Computed values

MACE-MPA-0 (machine-learned potential) predicts that Mg7Sn(100) surface (I4/mmm) (8.9 Å thick film) has an E_surf of 0.63 J m-2.

LDA predicts that GaBP2(11-20) surface (P3m1) (5.2 Å thick film) (remark: doubtful: it includes the strain energy of another functional's geometry) has an E_surf of 0.84 J m-2.

r2SCAN+SOC gives the (10-10) surface of Sc3Ru2PdIn3 (P-62m) (6.6 Å film) (remark: doubtful: it includes the strain energy of another functional's geometry) an E_surf of 1.50 J m-2.

HSE06 gives SrSbAsO6(11-20) surface (P312) (7.7 Å thick film) an E_surf of 1.06 J m-2.